Computed values

* amorphous InGaO_x (In/Ga = 1/5), O atom (bonded to 3 Ga; 2.69 Å from the defect) at an O vacancy with one H 3.0 Å away (charge -1; as H on metal; the missing O was bonded to 3 Ga; the metals nearest to the vacant site are Ga at 1.4 Å, Ga at 1.7 Å, Ga at 2.2 Å, Ga at 3.5 Å and Ga at 3.5 Å): HSE06 on r²SCAN geometries (remark: such values missed their lab check; a learned potential made the glass; metals trap two of the electrons, and in HSE06 such forms are almost never as stable as charge +1; includes a lasting rearrangement of the glass) quadrupole coupling C_Q of ¹⁷O 3.93 MHz
* glassy In$_{2}$O$_{3}$, O atom (bonded to 3 In at 2.09 to 2.16 Å) (the higher in coupling of 2 such), defect-free, quenched sample 7: r2SCAN meta-GGA (remark: such values missed their lab check; a learned potential made the glass) quadrupole coupling C_Q of ¹⁷O 6.59 MHz, field-gradient asymmetry η 0.48
* non-crystalline In–Ga–Zn oxide with [In]:[Ga]:[Zn] = 1:4:1, O atom (bonded to 1 In and 2 Ga; 2.98 Å from the defect) at interstitial H (charge -1; as H on metal; nearest metals Ga at 1.8 Å, In at 1.9 Å, Ga at 2.2 Å, Ga at 3.2 Å and Ga at 3.3 Å): LAK on r²SCAN geometries (remark: such values missed their lab check; a learned potential made the glass; usually not the lowest form at this charge; includes a lasting rearrangement of the glass) quadrupole coupling C_Q of ¹⁷O -5.61 MHz
* amorphous InZnO_x (In/Zn = 1/1), O atom (bonded to 2 In and 2 Zn; 3.58 Å from the defect) at interstitial H (charge -1; as H on metal; nearest metals Zn at 1.6 Å, In at 2.0 Å, Zn at 2.4 Å, Zn at 2.7 Å and Zn at 3.1 Å): LAK on r²SCAN geometries (remark: such values missed their lab check; a learned potential made the glass; usually not the lowest form at this charge; includes a lasting rearrangement of the glass; the sign means little, as η is near 1) quadrupole coupling C_Q of ¹⁷O -2.42 MHz
* amorphous Ga2O3, O atom (bonded to 3 Ga; 2.72 Å from the defect) at an O vacancy holding two H (charge 0; as two H on metals; the missing O was bonded to 3 Ga; nearest metals Ga at 1.8 Å, Ga at 1.9 Å, Ga at 2.0 Å, Ga at 2.8 Å and Ga at 3.2 Å): HSE06 on r²SCAN geometries (remark: such values missed their lab check; a learned potential made the glass) quadrupole coupling C_Q of ¹⁷O 3.18 MHz
* amorphous GaZnO_x (Ga/Zn = 1/5), O atom (bonded to 4 Zn at 1.93 to 2.00 Å), defect-free, quenched sample 5: HSE06 on r²SCAN geometries (remark: such values missed their lab check; a learned potential made the glass) quadrupole coupling C_Q of ¹⁷O -1.87 MHz
* amorphous GaZnO_x (Ga/Zn = 2/1), O atom (bonded to 3 Ga at 1.84 to 1.93 Å) (the lower in coupling of 2 such), defect-free, quenched sample 5: HSE06 on r²SCAN geometries (remark: such values missed their lab check; a learned potential made the glass) quadrupole coupling C_Q of ¹⁷O 5.49 MHz
* non-crystalline In–Ga–Zn oxide with [In]:[Ga]:[Zn] = 1:2:1, O atom (bonded to 2 Ga and 1 Zn; 3.25 Å from the defect) at an O vacancy holding one H (charge -1; as H on metal; the missing O was bonded to 1 In, 1 Ga and 1 Zn; nearest metals In at 1.6 Å, Zn at 1.9 Å, Ga at 2.1 Å, Ga at 3.1 Å and Ga at 3.3 Å): LAK on r²SCAN geometries (remark: such values missed their lab check; a learned potential made the glass; it may ionize in a larger cell; metals trap two of the electrons, and in HSE06 such forms are almost never as stable as charge +1; includes a lasting rearrangement of the glass) quadrupole coupling C_Q of ¹⁷O 4.84 MHz
* non-crystalline In–Ga–Zn oxide with [In]:[Ga]:[Zn] = 1:3:6, O atom (bonded to 2 In and 2 Zn; 2.71 Å from the defect) at interstitial H (charge -1; as H on metal; nearest metals Zn at 1.7 Å, Zn at 1.8 Å, Zn at 1.9 Å, Zn at 2.4 Å and Ga at 3.1 Å): LAK on r²SCAN geometries (remark: such values missed their lab check; a learned potential made the glass; usually not the lowest form at this charge; includes a lasting rearrangement of the glass) quadrupole coupling C_Q of ¹⁷O -3.02 MHz
* amorphous GaZnO_x (Ga/Zn = 1/2), O atom (bonded to 3 Zn at 1.86 to 1.87 Å), defect-free, quenched sample 3: r2SCAN meta-GGA (remark: such values missed their lab check; a learned potential made the glass) quadrupole coupling C_Q of ¹⁷O 3.95 MHz, field-gradient asymmetry η 0.32
* non-crystalline In–Ga–Zn oxide with [In]:[Ga]:[Zn] = 1:1:4, O atom (bonded to 1 In and 3 Zn at 1.94 to 2.16 Å), defect-free, quenched sample 5: HSE06 on r²SCAN geometries (remark: such values missed their lab check; a learned potential made the glass) quadrupole coupling C_Q of ¹⁷O 1.54 MHz
* amorphous In-Ga oxide (In:Ga = 1:1), O atom (bonded to 3 In and 1 Ga at 2.08 to 2.26 Å), defect-free, quenched sample 6: r2SCAN meta-GGA (remark: such values missed their lab check; a learned potential made the glass) quadrupole coupling C_Q of ¹⁷O -2.46 MHz, field-gradient asymmetry η 0.59
* amorphous In-Ga-Zn oxide (In:Ga:Zn = 10:1:1), O atom (bonded to 3 In and 1 Ga; 2.79 Å from the defect) at an O vacancy with one H 2.6 Å away (charge -1; as H on metal; the missing O was bonded to 3 In; the metals nearest to the vacant site are In at 1.9 Å, In at 2.2 Å, In at 2.3 Å, In at 2.9 Å and Zn at 3.2 Å): LAK on r²SCAN geometries (remark: such values missed their lab check; a learned potential made the glass; it may ionize in a larger cell; metals trap two of the electrons, and in HSE06 such forms are almost never as stable as charge +1) quadrupole coupling C_Q of ¹⁷O 2.33 MHz
* amorphous InZnO_x (In/Zn = 5/1), O atom (bonded to 3 In and 1 Zn; to 4 In and 1 Zn without the defect; 3.60 Å from the defect) at an O vacancy (charge 0; the missing O was bonded to 2 In and 1 Zn; nearest metals In at 1.2 Å, In at 2.1 Å, Zn at 2.2 Å, Zn at 3.1 Å and In at 3.4 Å): LAK on r²SCAN geometries (remark: such values missed their lab check; a learned potential made the glass) quadrupole coupling C_Q of ¹⁷O -2.44 MHz
* non-crystalline In–Ga–Zn oxide with [In]:[Ga]:[Zn] = 3:1:1, O atom (bonded to 4 In; to 3 In without the defect; 2.70 Å from the defect) at interstitial H (charge -1; as H on metal; nearest metals In at 1.8 Å, In at 2.2 Å, In at 2.8 Å, Ga at 3.6 Å and In at 3.6 Å): HSE06 on r²SCAN geometries (remark: such values missed their lab check; a learned potential made the glass; the structure isn't a minimum in HSE06; usually not the lowest form at this charge; includes a lasting rearrangement of the glass) quadrupole coupling C_Q of ¹⁷O 6.36 MHz
* non-crystalline In–Ga–Zn oxide with [In]:[Ga]:[Zn] = 2:3:1, O atom (bonded to 1 In, 1 Ga and 1 Zn; 2.72 Å from the defect) at interstitial H (charge -1; as a hydroxyl; nearest metals Ga at 2.5 Å, In at 2.7 Å, Ga at 2.9 Å, In at 2.9 Å and Ga at 3.1 Å): HSE06 on r²SCAN geometries (remark: such values missed their lab check; a learned potential made the glass; metals trap two of the electrons, and in HSE06 such forms are almost never as stable as charge +1) quadrupole coupling C_Q of ¹⁷O 4.31 MHz